DFT results

amorphous InGaZnO4 of low density (5.53 g/cm³), 10 non-hydroxyl O atoms (those within 4 Å of the defect) at interstitial H (charge -1; as a hydroxyl; nearest metals Zn at 2.4 Å, In at 2.5 Å, In at 2.5 Å, In at 2.6 Å and Ga at 2.9 Å) | DFT-r2SCAN (remark: not checked against measurements; a learned potential made the glass; it may ionize in a larger cell; metals trap two of the electrons, and in HSE06 such forms are almost never as stable as charge +1; without the cell's charged background, about 0.2 eV higher per unit of positive charge) | average initial-state O 1s core-level binding energy shift relative to the same atoms in the defect-free structure -0.03 eV